Q: What does DFT (PBEsol) give for interstitial H in a stack of monoclinic ZrO2(010) between TiN(001) electrodes (1.9 Å from the electrode's outer plane at interface 1, 9.2×10¹³ per cm²) (remark: one site in one model; the defect moves or rebonds away from this site; not checked against measurements)?
A: The formation energy at the metal gate Fermi level, chemical potential from H$_2$ molecules is -0.19 eV.

Q: What does LAK give for interstitial H in a stack of amorphous HfO2 between TaN(001) electrodes with 4.8 more O per nm² (9.6 Å from the electrode's outer plane at interface 1, in the amorphous HfO2, 8.0×10¹³ per cm²) (remark: one site in one model; includes a wider rearrangement of the stack; only one void was searched; not checked against measurements)?
A: The formation energy at the metal gate Fermi level, chemical potential from H$_2$ molecules is -0.25 eV.

Q: What does LAK give for C on O's site in a stack of monoclinic HfO$_2$(010) between W(110) electrodes (site coordinated to 1 Hf and 2 W, 1.4 Å from the electrode's surface plane at interface 1, 9.4×10¹³ cm⁻²) (remark: one site in one model; the defect moves or rebonds away from this site; includes a wider rearrangement of the stack; not checked against measurements)?
A: The formation energy for an electron chemical potential equal to the electrode Fermi level, using graphite and gas-phase O$_2$ molecules as references is 3.74 eV.

Task: estimate the r2SCAN meta-GGA result for O interstitial in a TiN(001)/amorphous HfO$_2$/TiN(001) stack (3.2 angstrom beneath interface no. 1 within the electrode, 8.6×10¹³ per square centimetre) (remark: one site in one model; not checked against measurements).
Answer: formation energy at the metal gate Fermi level, chemical potential from O$_2$ molecules 1.59 eV